When a 4-atom Ir cluster on bare Ti-terminated TiN(111) (lowest-energy structure found, unreacted with the surface) is calculated with RPBE (remark: the same calculation in r2SCAN+rVV10 missed its lab check; a larger cell may hold a lower, longer shape; the slab's magnetism may be an artefact), the binding energy per atom against isolated adatoms (positive if bound) is 0.01 eV, the energy to detach one atom as an isolated adatom is 0.06 eV, the energy per atom relative to the bulk metal is -0.71 eV, the binding energy per atom against free atoms (positive if bound) is 7.24 eV and the energy to split into adsorbed clusters of 2 and 2 atoms is 0.27 eV.

When Ir_4/α-cristobalite SiO2(101), Cl coverage 4.9 per nm² (lowest-energy structure found, unreacted with the surface) is calculated with PBEsol (remark: the same calculation in r2SCAN+rVV10 missed its lab check; a much lower form may have been missed; rests on an intact structure that is metastable against reacting with the surface; a cluster reacted with the surface in this method; the flat form may be barely stable, or a saddle; the heaped form may be barely stable, or a saddle), the binding energy per atom against isolated adatoms (positive if bound) is 2.17 eV, the energy per atom relative to the bulk metal is 3.91 eV and the binding energy per atom against free atoms (positive if bound) is 4.47 eV.

When Ru_3 on H-terminated Si(100)-(2×1), one H per dimer atom (lowest-energy isomer located, incl. any surface reaction) is calculated with r2SCAN+rVV10 (remark: this method missed its lab check; an atom lies within the surface; it reacts with the surface, and a lower structure may well be missing), the binding energy per atom against isolated adatoms (positive if bound) is 0.69 eV, the energy per atom relative to the bulk metal is 1.45 eV and the binding energy per atom against free atoms (positive if bound) is 5.22 eV.